Q: What does DFT (PBEsol) give for hexagonal TaCrGe (tantalum chromium germanide) [No. 189]?
A: The volume is 14.2 Å³ per atom.

Q: What does HSE06 hybrid DFT give for orthorhombic ordered Cs₀.₂₅Rb₀.₇₅CO [No. 38]?
A: The volume is 19.8 Å³ per atom.

Task: estimate the DFT (PBEsol) result for hexagonal ordered Hf₀.₅Zr₀.₅B₂ [No. 191].
Answer: volume 9.9 Å³ per atom

Task: estimate the SevenNet-0 (machine-learned potential) result for La5ZnPb3 [P63/mcm].
Answer: volume 32.5 Å³ per atom